According to r²SCAN+rVV10, the reaction Sc* + 3 F* + HI(g) → Sc vacancy + ScF2I(g) + HF(g) at a top Sc atom (originally bonded to 6 F) on hexacoordinate site on the (100) face of ScF3 (simulation cell with a 1.62 nm² cross-section parallel to the surface) (remark: this method missed its lab check on which materials etch; includes a rearrangement of the surface; the vacancy's form may be peculiar to r2SCAN+rVV10) has an energy of the overall reaction per atom removed of 4.73 eV.
According to rev-vdW-DF2//r²SCAN+rVV10, the etch reaction 1/2 La2O3(s) + 3 HCl(g) + NH3(g) → LaCl3(NH3)(g) + 1.5 H2O(g) of bulk solid La2O3 in P-3m1 (remark: only r2SCAN+rVV10 has a lab check's verdict; the last uptake includes an O atom's return to its site) has an energy of the overall reaction per atom removed of -0.68 eV.
At the rev-vdW-DF2//r²SCAN+rVV10 level, the reaction Y* + 3 F* + 2 Sn(acac)2(g) → YF(acac)2(g) + 2 SnF(acac)(g) at the added Y atom (originally bonded to 6 F) on YF3(010) with one added YF3 unit (1.66 nm² cell) (remark: r2SCAN+rVV10 missed its lab check on which materials etch) shows an energy of the overall reaction per atom removed of 1.43 eV.
According to ωB97M-V//r²SCAN+rVV10, the reaction Ga* + 3 F* + C2H6(g) → Ga vacancy + GaF2(C2H5)(g) + HF(g) at a top Ga atom (originally bonded to 5 F) on non-crystalline GaF3 (simulation cell with a 1.39 nm² cross-section parallel to the surface) (remark: r2SCAN+rVV10 missed its lab check on which materials etch; one site of one small amorphous model) has an energy of the overall reaction per atom removed of 3.52 eV.
According to r²SCAN+rVV10, the reaction Cu* + HCl(g) + NH3(g) → Cu vacancy holding 1 H + CuCl(NH3)(g) at a top Cu atom (originally bonded to 1 O) on clean Cu2O(111) slab (simulation cell with a 1.24 nm² cross-section parallel to the surface) (remark: not checked against measurements; its electronic state is in doubt) has an energy of the overall reaction per atom removed of -0.42 eV.
At the RPBE//r²SCAN+rVV10 level, the reaction Zr* + 4 F* + 3 CH3OH(g) → ZrF(OCH3)3(g) + 3 HF(g) at the added Zr atom (originally bonded to 6 F) on β-ZrF4(100) with one added ZrF4 unit (1.54 nm² cell) (remark: r2SCAN+rVV10 missed its lab check on which materials etch) shows an energy of the overall reaction per atom removed of 1.29 eV.
According to r²SCAN+rVV10, the reaction Al* + 3 HCl(g) + 2 THF(g) → Al vacancy holding 3 H + AlCl3(THF)2(g) at a top Al atom (originally bonded to 3 O) on bare alpha-Al2O3(0001) (simulation cell with a 1.37 nm² cross-section parallel to the surface) (remark: not checked against measurements) has an energy of the overall reaction per atom removed of -3.78 eV.
According to RPBE//r²SCAN+rVV10, the reaction Pb* + 2 F* + 2 HCOOH(g) → Pb vacancy + Pb(HCOO)2(g) + 2 HF(g) at a top Pb atom (originally bonded to 7 F) on (111) face of β-PbF2 (simulation cell with a 1.35 nm² cross-section parallel to the surface) (remark: r2SCAN+rVV10 missed its lab check on which materials etch; may include a rearrangement of the surface; the vacancy's form may be peculiar to r2SCAN+rVV10) has an energy of the overall reaction per atom removed of 2.82 eV.
At the ωB97M-V//r²SCAN+rVV10 level, the reaction Mn* + 2 Cl* + THF(g) → Mn vacancy + MnCl2(THF)(g) at a top Mn atom (originally bonded to 5 Cl) on (10-14) MnCl2 (simulation cell with a 1.58 nm² cross-section parallel to the surface) (remark: not checked against measurements) shows an energy of the overall reaction per atom removed of 2.00 eV.
At the RPBE//r²SCAN+rVV10 level, the reaction Mg* + 2 F* + 2 Al(CH3)3(g) → Mg vacancy + Mg(CH3)2(g) + 2 AlF(CH3)2(g) at a top Mg atom (originally bonded to 3 O and 3 F) on fluorinated MgO(111), with 13.1 F per nm² (1.22 nm² cell) (remark: r2SCAN+rVV10 missed its lab check on which materials etch) shows an energy of the overall reaction per atom removed of 5.02 eV.
According to rev-vdW-DF2//r²SCAN+rVV10, the reaction Cd* + 2 F* + HCOOH(g) → Cd vacancy + CdF(HCOO)(g) + HF(g) at a top Cd atom (originally bonded to 7 F) on CdF2(111) (1.50 nm² cell) (remark: r2SCAN+rVV10 missed its lab check on which materials etch) has an energy of the overall reaction per atom removed of 3.50 eV.
According to HSE06-D3(BJ)//r²SCAN+rVV10, the etch reaction SrF2(s) + 2 NH3(g) → SrF2(NH3)2(g) of bulk SrF2 in Fm-3m (remark: only r2SCAN+rVV10 has a lab check's verdict) has an energy of the overall reaction per atom removed of 2.94 eV.